When a 2-atom W cluster on Si(111), with one CH3 on each top Si atom (lowest form found, unreacted with the surface) is calculated with HSE06+D3(BJ)//r2SCAN+rVV10 (remark: the same calculation in r2SCAN+rVV10 missed its lab check), the E$_{b}$ = (E$_{slab}$ + n E$_{atom}$ − E$_{cluster}$/slab)/n is 2.08 eV.